First-principles data

compound; space group; system; functional; remark; net spin moment [μB/atom]
MnPd5As; P4/mmm; -3% biaxial strain in the (001) plane; r²SCAN; not the ground state; 0.0
PdMnSeS3; Cm, no. 8; +0.8% [010] uniaxial strain; M06-SX; -; 0.5
Zr4CrMn3; P4/mmm; -; PBEsol; doubtful; 0.2
Fe5Pb; P-3m1; on the lattice of Fe5Ge; SCAN; -; 2.1